Compound & System & Functional & Remark & C_Q (e²qQ/h) of ¹¹⁵In [MHz] & Asymmetry parameter η of the electric field gradient tensor \\
\hline
underdense amorphous InGaZnO$_4$ of density 4.75 g/cm³ & In atom (bonded to 5 O; 3.60 Å from the defect) at interstitial H (charge +1; as a hydroxyl; nearest metals In at 2.7 Å, In at 2.8 Å, Zn at 2.9 Å, In at 3.2 Å and In at 3.6 Å) & DFT-r2SCAN & such values missed their lab check, which had only other elements; a learned potential made the glass; includes a lasting rearrangement of the glass & 263 & 0.69 \\